Simulation summary

We ran r2SCAN on an iridium substitutional in face-centered cubic platinum (1 in 27) and found that its density of states within about 0.4 eV of the Fermi level is 1.469 states/eV per atom.

We ran HSE06 on CuAgZnGeSe4 (#5) and found that its theoretical band gap is 0.74 eV.

We ran r2SCAN on a neutral missing tin atom in Sc3Ir2NiSn3 (#157) (27-atom cell) and found that its density of states within about 0.4 eV of the Fermi level is 0.439 states/eV per atom.

When a silicon atom occupying an aluminum lattice site (next to 3 P and 1 Sb) in Al5PAsSb3 (#160) (1 in 20) is calculated with r2SCAN+rVV10 (remark: doubtful: the moment doesn't fit the electron count, so bands are partly filled on this k-mesh), the net spin moment of the cell is 0.556 μB and the largest spin moment on one atom is 0.120 μB.

We ran PBEsol on the (100) surface of AlBP2 (Pmn21) (15.5 Å film) and found that its electron affinity is 3.98 eV.

We ran r2SCAN-L on BaH2O7Br2 (#15) and found that its theoretical widest gap near the Fermi level is 4.112 eV and its theoretical gap between filled and empty levels is 4.112 eV.

When a neutral magnesium antisite on the copper site in MgScNiCu (#216) (32-atom cell) is calculated with AM05, the density of states within about 0.4 eV of the Fermi level is 0.676 states/eV per atom.

We ran LDA on a (001) slab of Zr2NiCu (#11) (5.9 Å film) and found that its density of states within about 0.2 eV of the Fermi level is 1.158 states/eV per atom.

We ran HSE06 on Hg substituting for In in ZnIn2 (Fm-3m) (1 in 16) (remark: doubtful) and found that its density of states within about 0.4 eV of the Fermi level is 0.313 states/eV per atom.

We ran rMS-RPBEl on δ-MoN (P63mc) and found that its density of states within about 0.4 eV of the Fermi level is 0.373 states/eV per atom.

We ran r2SCAN0 on Pb5SSe2Te2 (#71) and found that its theoretical widest gap near the Fermi level is 1.277 eV and its theoretical gap between filled and empty levels is 1.277 eV.

When a lithium atom occupying a tin lattice site in IrSn2 (#225) (1 in 16) is calculated with PBEsol, the substitution energy is 0.22 eV.